At the PBEsol level, TiHfCN in Pmm2 shows a density of states within about 0.2 eV of the Fermi level of 0.658 states/eV per atom, a mean Fermi velocity of 2.701 10⁵ m/s, a Drude plasma energy (mean over directions) of 3.668 eV and a resistivity times mean free path, ρλ (mean over directions) of 11.64 10⁻¹⁶ Ω m².
At the r²SCAN level, In₂NBi in P4/nmm, #129 shows a density of states within about 0.2 eV of the Fermi level of 0.391 states/eV per atom.
At the r²SCAN level, MnRuNiAl in F4̄3m, #216 (+2.25% strain along the [001] axis, no transverse cell relaxation) shows a density of states within about 0.2 eV of the Fermi level of 0.403 states/eV per atom, a mean Fermi velocity of 2.097 10⁵ m/s, a spin polarisation near the Fermi level of 71.37 %, a largest spin moment on one atom of 3.536 μB, an energy relative to the unstrained cell of 5.535 meV/atom and a uniaxial stress, positive in tension of 5.939 GPa.
According to r²SCAN, MgSn₃ in I4/mmm, #139 (remark: doubtful) has a density of states within about 0.2 eV of the Fermi level of 0.501 states/eV per atom and a mean Fermi velocity of 10.40 10⁵ m/s.
At the LDA level, Be5Zn in F-43m shows a density of states within about 0.2 eV of the Fermi level of 0.112 states/eV per atom, a shear modulus (Hill average) of 112.5 GPa, a Young's modulus (Hill average) of 261.0 GPa, an elastic constant C11 of 270.8 GPa, an elastic constant C12 of 56.65 GPa and an elastic constant C44 of 116.2 GPa.
According to r²SCAN, WIrCu in P4/nmm, #129 has a density of states within about 0.2 eV of the Fermi level of 0.650 states/eV per atom, a Drude plasma energy (mean over directions) of 5.873 eV, a Drude plasma energy (in the basal plane) of 6.522 eV, a Drude plasma energy (along c) of 4.287 eV, a resistivity times mean free path, ρλ (mean over directions) of 7.980 10⁻¹⁶ Ω m² and a resistivity times mean free path, ρλ (in the basal plane) of 6.374 10⁻¹⁶ Ω m².
According to LDA, ZrNi₅ in Cmmm, #65 (+1.6% axial strain in the [010] direction) has a density of states within about 0.2 eV of the Fermi level of 0.959 states/eV per atom, an energy relative to the unstrained cell of 1.482 meV/atom and a uniaxial stress, positive in tension of 2.174 GPa.
According to PBEsol, Y₄P₃Sb in Cmmm, #65 (in the unit cell of Y₄As₃Sb) has a density of states within about 0.2 eV of the Fermi level of 0.124 states/eV per atom.
According to r²SCAN, ZrTiAg in P4/mmm, #123 (in the unit cell of ZrTiCu) has a density of states within about 0.2 eV of the Fermi level of 0.495 states/eV per atom, a Drude plasma energy (mean over directions) of 3.298 eV, a Drude plasma energy (in the basal plane) of 3.407 eV, a Drude plasma energy (along c) of 3.068 eV, a resistivity times mean free path, ρλ (mean over directions) of 19.31 10⁻¹⁶ Ω m² and a resistivity times mean free path, ρλ (in the basal plane) of 18.10 10⁻¹⁶ Ω m².
According to PBEsol, In₂B₃N₂Sb₃ in Imm2, #44 (remark: doubtful) has a density of states within about 0.2 eV of the Fermi level of 0.306 states/eV per atom.
At the TPSS level, NiAs-type vanadium(II) sulfide shows a density of states within about 0.2 eV of the Fermi level of 0.799 states/eV per atom and a mean Fermi velocity of 3.476 10⁵ m/s.
At the BLYP level, Ti₂RhPtGa₂ in P6̄m2, #187 ((0001) biaxial strain, ε = +0.8%) shows a density of states within about 0.2 eV of the Fermi level of 0.621 states/eV per atom, an energy relative to the unstrained cell of 1.619 meV/atom and a mean in-plane stress, positive in tension of 2.094 GPa.
According to AM05, CaPtAuIn in R3m, #160 (in the unit cell of SrPtAuIn) has a density of states within about 0.2 eV of the Fermi level of 0.458 states/eV per atom and a mean Fermi velocity of 7.398 10⁵ m/s.
According to HSE06, Ba2ZnIn in P4/mmm has a density of states within about 0.2 eV of the Fermi level of 0.629 states/eV per atom, a mean Fermi velocity of 4.201 10⁵ m/s, a shear modulus (Hill average) of 15.68 GPa, a Young's modulus (Hill average) of 37.93 GPa, an elastic constant C11 of 44.44 GPa and an elastic constant C12 of 5.93 GPa.
At the r2SCAN+SOC level, Ga3SbNAs3 in Amm2 (on the lattice of Ga3AlNAs3) shows a density of states within about 0.2 eV of the Fermi level of 0.310 states/eV per atom.
According to r²SCAN, RhGeO₄ in Cmmm, #65 (+1% axial strain in the [010] direction) has a density of states within about 0.2 eV of the Fermi level of 0.492 states/eV per atom, an energy relative to the unstrained cell of 1.710 meV/atom and a uniaxial stress, positive in tension of 5.242 GPa.
According to PBEsol, ZrGaAl₂ in I4/mmm, #139 (under 5 GPa) has a density of states within about 0.2 eV of the Fermi level of 0.304 states/eV per atom and a mean Fermi velocity of 6.701 10⁵ m/s.
At the LDA level, La₂PdCu in Fm3̄m, #225 shows a density of states within about 0.2 eV of the Fermi level of 1.020 states/eV per atom.
At the PBEsol level, FeMn3Al4 in P4/mmm (remark: doubtful: it relaxed to a cell whose proportions differ from the given one's by over 8%) shows a density of states within about 0.2 eV of the Fermi level of 0.727 states/eV per atom, a spin polarisation near the Fermi level of -41.52 %, a shear modulus (Hill average) of 81.01 GPa, a Young's modulus (Hill average) of 207.0 GPa, an elastic constant C11 of 279.4 GPa and an elastic constant C12 of 96.14 GPa.
According to LDA, Hf₂Mo₂C₃ in I4/mmm, #139 has a density of states within about 0.2 eV of the Fermi level of 0.514 states/eV per atom.
At the AM05 level, L12 CrNi₃ (+1% axial strain in the [001] direction) shows a density of states within about 0.2 eV of the Fermi level of 1.130 states/eV per atom, a mean Fermi velocity of 2.063 10⁵ m/s, a spin polarisation near the Fermi level of 81.84 %, a largest spin moment on one atom of 2.055 μB, an energy relative to the unstrained cell of 0.691 meV/atom and a uniaxial stress, positive in tension of 2.081 GPa.
At the PBEsol level, Ba₂N₂H in C2/c, #15 shows a density of states within about 0.2 eV of the Fermi level of 0.411 states/eV per atom.
At the PBEsol+SOC level, FePb₂ in I4/mcm, #140 shows a density of states within about 0.2 eV of the Fermi level of 0.794 states/eV per atom, a largest spin moment on one atom of 2.493 μB and a largest orbital moment on one atom, in size of 0.202 μB.
According to r²SCAN, Co2Ni3Ag in P4/mmm (-0.75% biaxial strain in the (001) plane) has a density of states within about 0.2 eV of the Fermi level of 0.814 states/eV per atom, a spin polarisation near the Fermi level of -67.98 %, a largest spin moment on one atom of 2.057 μB, an energy relative to the unstrained cell of 1.028 meV/atom and a mean in-plane stress, positive in tension of -1.796 GPa.